Computed values

Cs2TiW3O12 [R-3m] by r2SCAN → avg. Bader charge (Cs) 0.92 e, avg. Bader charge (Ti) 2.40 e, avg. Bader charge (W) 3.18 e, avg. Bader charge (O) -1.15 e
orthorhombic Pd5PtIn6 [No. 65] by r2SCAN → avg. Bader charge (Pd) -0.60 e, avg. Bader charge (Pt) -1.06 e, avg. Bader charge (In) 0.67 e
NaPbIn2Br5 [Cmc21] by r²SCAN+rVV10 → convex hull distance ΔE_hull 51 meV atom⁻¹, energy of cohesion 2.92 eV per atom, crystal density 4.90 g/cm^3, ΔHf (incl. SOC) -0.998 eV per atom
rhombohedral La2CS [No. 166] by r2SCAN → S NQR frequency ν_NQR (highest line) 0.138 MHz